We ran r2SCAN+rVV10 on an IrO2 (110)/YPtSb (110) stack (remark: this method failed a lab check: work of separation) and found that its work of separation is 2.89 J/m².